First-principles data

## AgCuRh₂Zr₈ [Pmmm], periodic 1/1 multilayer
r²SCAN results
density: 7.759 g/cm³
mean distance to the nearest neighbour: 2.880 Å
lattice constant a: 4.661 Å
lattice constant b: 4.671 Å
lattice constant c: 10.88 Å
mean distance from Cu to its 8 nearest neighbours: 2.855 Å

## Ni₂AuCuCo [Pmn2₁], periodic 2/2 multilayer
PBEsol results
density: 12.10 g/cm³
mean distance to the nearest neighbour: 2.453 Å
lattice constant a: 2.611 Å
lattice constant b: 5.169 Å
lattice constant c: 17.77 Å
mean distance from Au to its 12 nearest neighbours: 2.623 Å

## PbSn₂GaIr₄ [P6̄m2], periodic 1/1 multilayer
r²SCAN results
density: 13.90 g/cm³
mean distance to the nearest neighbour: 2.663 Å
lattice constant a: 3.951 Å
lattice constant c: 11.33 Å
mean distance from Pb to its 6 nearest neighbours: 2.737 Å
mean distance from Ga to its 6 nearest neighbours: 2.622 Å

## Ir₅Co₅W₂ [Pmma], periodic 2/2 multilayer
PBEsol results
density: 17.66 g/cm³
mean distance to the nearest neighbour: 2.528 Å
lattice constant a: 11.22 Å
lattice constant b: 3.764 Å
lattice constant c: 7.227 Å
mean distance from Ir to its 12 nearest neighbours: 2.662 Å

## SnBa₆GeO₂ [P4/mmm], periodic 1/1 multilayer
r²SCAN results
density: 5.466 g/cm³
mean distance to the nearest neighbour: 2.931 Å
lattice constant a: 7.665 Å
lattice constant c: 5.415 Å
mean distance from Sn to its 12 nearest neighbours: 3.849 Å
mean distance from Ge to its 12 nearest neighbours: 3.814 Å

## RbF [Cmcm]
r2SCAN+rVV10 results
density: 4.302 g/cm³
mean distance to the nearest neighbour: 2.750 Å
lattice constant a: 3.512 Å
lattice constant b: 10.44 Å
lattice constant c: 4.401 Å
mean distance from Rb to its 5 nearest neighbours: 2.803 Å
expt.: RbF (NaCl structure, Fm-3m): density = 3.8665 g/cm³

## Cs2KCu3AsP [R3m]
HSE06 results
density: 4.255 g/cm³
mean distance to the nearest neighbour: 2.761 Å
lattice constant a: 6.297 Å
lattice constant c: 20.50 Å
mean distance from Cs to its 14 nearest neighbours: 3.730 Å

## Zn₂YLaAs₂O₂ [P4mm], periodic 1/1 multilayer
r²SCAN results
density: 6.183 g/cm³
mean distance to the nearest neighbour: 2.417 Å
lattice constant a: 4.016 Å
lattice constant c: 9.001 Å
mean distance from La to its 4 nearest neighbours: 2.375 Å
mean distance from Y to its 4 nearest neighbours: 2.256 Å

## Ru₃AsP [P3̄m1], periodic 2/2 multilayer
r²SCAN results
density: 9.358 g/cm³
mean distance to the nearest neighbour: 2.372 Å
lattice constant a: 3.874 Å
lattice constant c: 11.17 Å
mean distance from P to its 7 nearest neighbours: 2.421 Å
mean distance from As to its 7 nearest neighbours: 2.466 Å

## Al₂IrCoBe₈ [P4̄m2], periodic 2/2 multilayer
HSE06 results
density: 5.790 g/cm³
mean distance to the nearest neighbour: 2.223 Å
lattice constant a: 4.246 Å
lattice constant c: 12.00 Å
mean distance from Co to its 16 nearest neighbours: 2.502 Å
mean distance from Ir to its 16 nearest neighbours: 2.530 Å

## In₂Ru [P4/mmm]
r²SCAN results
density: 8.655 g/cm³
mean distance to the nearest neighbour: 2.744 Å
lattice constant a: 4.563 Å
lattice constant c: 3.047 Å
mean distance from In to its 15 nearest neighbours: 3.478 Å

## Al₃CuRh₂Pt₂ [Pmmm], periodic 1/1 multilayer
r²SCAN results
density: 11.34 g/cm³
mean distance to the nearest neighbour: 2.579 Å
lattice constant a: 3.256 Å
lattice constant b: 4.069 Å
lattice constant c: 8.187 Å
mean distance from Rh to its 8 nearest neighbours: 2.612 Å

## SnZnTeSe [P3m1]
r2SCAN+rVV10 results
density: 5.343 g/cm³
mean distance to the nearest neighbour: 2.642 Å
lattice constant a: 4.176 Å
lattice constant c: 16.07 Å
mean distance from Te to its 3 nearest neighbours: 2.547 Å

## V3Ru [Cmcm]
r²SCAN results
density: 7.982 g/cm³
mean distance to the nearest neighbour: 2.544 Å
lattice constant a: 5.976 Å
lattice constant b: 8.401 Å
lattice constant c: 4.208 Å
mean distance from V to its 8 nearest neighbours: 2.577 Å

## FeIr2Co [P4/mmm]
PBEsol results
density: 16.82 g/cm³
mean distance to the nearest neighbour: 2.574 Å
lattice constant a: 3.724 Å
lattice constant c: 3.554 Å
mean distance from Fe to its 12 nearest neighbours: 2.594 Å

## NbSeS [P3m1], periodic 3/3 multilayer
r2SCAN+D3(BJ) results
density: 5.370 g/cm³
mean distance to the nearest neighbour: 2.527 Å
lattice constant a: 3.419 Å
lattice constant c: 18.69 Å
mean distance from S to its 3 nearest neighbours: 2.478 Å
mean distance from Se to its 3 nearest neighbours: 2.591 Å

## GaInY₂C₂O₂ [P3m1], periodic 2/2 multilayer
HSE06 results
density: 5.965 g/cm³
mean distance to the nearest neighbour: 2.138 Å
lattice constant a: 3.528 Å
lattice constant c: 21.61 Å
mean distance from Ga to its 4 nearest neighbours: 2.092 Å
mean distance from In to its 4 nearest neighbours: 2.220 Å

## Zr2PdAuGa2 [P-6m2], 1 + 1 superlattice
r²SCAN results
density: 9.824 g/cm³
mean distance to the nearest neighbour: 2.712 Å
lattice constant a: 4.484 Å
lattice constant c: 6.071 Å
mean distance from Pd to its 11 nearest neighbours: 2.884 Å
mean distance from Au to its 11 nearest neighbours: 2.905 Å

## MoTi [Pmma], periodic 2/2 multilayer
r²SCAN results
density: 7.351 g/cm³
mean distance to the nearest neighbour: 2.600 Å
lattice constant a: 8.008 Å
lattice constant b: 2.600 Å
lattice constant c: 9.361 Å
mean distance from Ti to its 11 nearest neighbours: 2.862 Å

## Ru₄HgCdP₂ [Amm2], periodic 1/1 multilayer
r²SCAN results
density: 10.48 g/cm³
mean distance to the nearest neighbour: 2.440 Å
lattice constant a: 6.017 Å
lattice constant b: 3.082 Å
lattice constant c: 13.32 Å
mean distance from Hg to its 13 nearest neighbours: 3.012 Å

## Ta3Nb3Pt2 [R-3], 2 + 2 superlattice
r²SCAN results
density: 14.58 g/cm³
mean distance to the nearest neighbour: 2.639 Å
lattice constant a: 7.305 Å
lattice constant c: 17.91 Å
mean distance from Nb to its 14 nearest neighbours: 3.003 Å
mean distance from Ta to its 14 nearest neighbours: 3.003 Å

## CeSnO4 [P4/mmm], 1 + 1 superlattice
HSE06 results
density: 7.430 g/cm³
mean distance to the nearest neighbour: 2.244 Å
lattice constant a: 3.704 Å
lattice constant c: 5.260 Å
mean distance from Ce to its 8 nearest neighbours: 2.314 Å
mean distance from Sn to its 8 nearest neighbours: 2.230 Å

## Pd₄Mn₂SiGe [Amm2], periodic 1/1 multilayer
PBEsol results
density: 9.134 g/cm³
mean distance to the nearest neighbour: 2.498 Å
lattice constant a: 7.178 Å
lattice constant b: 3.180 Å
lattice constant c: 10.13 Å
mean distance from Ge to its 11 nearest neighbours: 2.694 Å

## L12 PbPt₃
r²SCAN results
density: 19.12 g/cm³
mean distance to the nearest neighbour: 2.898 Å
lattice constant a: 4.098 Å
mean distance from Pb to its 12 nearest neighbours: 2.898 Å
expt.: a = 4.05 Å (AuCu3 I type (L1_2))